CdAlGaS4 [No. 82] by PBEsol+D3(BJ) (remark: doubtful: it includes the strain energy of another functional's geometry) -> energy of mixing from CdGa2S4 and CdAl2S4 in the I-4 structure 0.037 meV/atom